Calculations on Ba(N3)Cl [P21/m, no. 11] with hybrid DFT (HSE06) yield a theoretical lowest direct bandgap of 5.55 eV and a bandgap calculated with spin–orbit coupling (SOC) of 5.35 eV. Calculations on NaCrGeS3 [P21/m] with r2SCAN+rVV10 yield a theoretical lowest direct bandgap of 1.39 eV.